DFT results

Formula, Symmetry, Functional, Mean imaginary part of the interband dielectric function from 800 to 2500 nm
Sc₆As₃P₂S, C2/m, DFT (r2SCAN), 4.8
Sn₇Ir₂La₃, Cmmm, DFT (r2SCAN), 27
SnCa₂Sb₄, P-4m2, r²SCAN+rVV10, 13
Fe3GaSn2, P6/mmm, DFT (r2SCAN), 27
Al₂Ti, I4₁/amd, DFT (r2SCAN), 40
Pt, I4/mmm, DFT (r2SCAN), 73
Cu2Au2Ga, Cmc21, DFT (r2SCAN), 51
Cu₂SrBSe₄, I-42m, DFT (r2SCAN), 7.8
TaHfN, P3m1, DFT (r2SCAN), 34
Ga₃RhLa₃Si₂, P-62m, DFT (r2SCAN), 22
PtRhNi₄, P4/mmm, DFT (r2SCAN), 46
Zn₄Zr₃Y, R-3m, DFT (r2SCAN), 28
In2Se, P-3m1, r²SCAN+rVV10, 15
Zr3Se2, I4/mmm, r²SCAN+rVV10, 15
InPt₄B, C2/c, DFT (r2SCAN), 34
Rh₃Te₈, R-3, r²SCAN+rVV10, 14
Cu₂CaP₂, P4/nmm, DFT (r2SCAN), 15
OsCr₅, P4/mmm, DFT (r2SCAN), 26
AlSr₄Sb₄, P4₂/nmc, r²SCAN+rVV10, 5.3
Ni2InGa, P63/mmc, DFT (r2SCAN), 16
Al₂Pd₂Sc, C2/m, DFT (r2SCAN), 26
In₂Sc₃Te₆, C2/m, r²SCAN+rVV10, 3.5
Bi₂InCa₃N, Immm, r²SCAN+rVV10, 8.2
Nb₁₀Si₃B₃, Fmm2, DFT (r2SCAN), 42